DFT results

According to M06-HF, niobium oxytribromide (#113) has a computed widest DOS gap near the Fermi level E_F of 8.870 eV and a computed E_LUMO − E_HOMO of 8.870 eV.

According to r²SCAN, the (101) surface of Ti4Fe5Ga (P4/mmm) (5.7 Å film) (remark: doubtful) has an avg. NN distance r_NN of 2.492 Å, a slab thickness between the outermost nuclei of 5.306 Å and a shortest nearest-neighbor distance of 2.437 Å.

According to r²SCAN+SOC, the (11-20) facet of Al2ZnAu2La (#164) (slab thickness = 4.4 Å) (remark: doubtful: it includes the strain energy of another functional's geometry) has a surface formation energy of 1.10 J/m².

At the r²SCAN level, a Ti atom occupying a Ca lattice site in ilmenite-type calcium stannate (site fraction 1/8) (remark: doubtful: differences from other cells or methods may come from unequal k-meshes, smearings or other settings) shows a maximum spin magnetic moment on a single atom of 1.383 μB.